DFT results

[PET-MAD-S 1.6+D3(BJ) (machine-learned potential)] monoclinic HfSSe (C2/m), 2D sheet, 2L: cleavage energy = 0.34 J/m²
[PET-OMat-S+D3(BJ) (machine-learned potential)] hexagonal GaSe (P-6m2), 2D sheet, 2L: cleavage energy = 0.30 J/m²